1. hydroxylated α-cristobalite SiO2(101) (single silanols, 4.9 OH/nm²), band of the symmetric C-H stretch of CH2 bonded to C and Mo (one mode per cell) at the reacting site after the step O-MoCl4* + AlEt3 → O-MoEtCl3* + AlEt2Cl (earlier: MoCl5 binds at O-H and loses Cl as HCl), 1.6 nm² surface cell: r2SCAN+rVV10 (remark: such values missed their lab check in r2SCAN+rVV10; the product may have lower forms) ν̃_harm 3052 cm⁻¹, ν_anh (Morse estimate) 2923 cm⁻¹, harmonic frequency with H replaced by D 2213 cm⁻¹